Computed values

Crystal & Functional & Remark & Rate per path of descending the step by a hop (25 °C) [s⁻¹] & Rate per path of descending the step by a hop (100 °C) [s⁻¹] & Rate per path of descending the step by a hop (250 °C) [s⁻¹] & Rate per path of descending the step by a hop (400 °C) [s⁻¹] \\
\hline
Hf adatom at a close-packed Mo(110) step & transition-state theory on r²SCAN+rVV10 & this method missed its lab check on barriers; the program warned about an electronic state; the slab's magnetism may be an artefact & 1.5e-14 & 2.6e-09 & 0.0024 & 5.0 \\
single Al adatom at a type-A step edge (square microfacet) of Ir(111) & transition-state theory on r²SCAN+rVV10 & this method missed its lab check on barriers & 8.1e+08 & 4.6e+09 & 3.3e+10 & 1e+11 \\
isolated Ti(ads) at step B (triangular microfacet) of Hf(0001) & transition-state theory on RPBE with PBEsol's prefactor & the same calculation in r2SCAN+rVV10 missed its lab check on barriers; functionals disagree on its spin & 2.9e-07 & 0.0017 & 34 & 8100 \\
isolated zinc adatom at an A step on Zn(0001) & transition-state theory on PBEsol with r²SCAN+rVV10's prefactor & the same calculation in r2SCAN+rVV10 missed its lab check on barriers; the prefactor is assumed, and may be tenfold off; only a scale, as the barrier is under 3 kT & 5.6e+10 & 9.5e+10 & 1.7e+11 & 2.4e+11 \\
single Ag adatom at a type-A step edge (square microfacet) of Rh(111) & transition-state theory on RPBE with PBEsol's prefactor & the same calculation in r2SCAN+rVV10 missed its lab check on barriers & 4.7e+07 & 3.7e+08 & 3.9e+09 & 1.4e+10 \\